Simulation summary

Ge dangling bond (backed by three Si) with added Cl near the interface of SiO2 on relaxed Si0.75Ge0.25(001), 0.6 angstroms inside the Si₀.₇₅Ge₀.₂₅ from interface 2
functional: TASK
remark: one site in one model; shallow levels aren't counted; a lower structure may be missing
stable charge across the gap of Si0.75Ge0.25: 0.00 e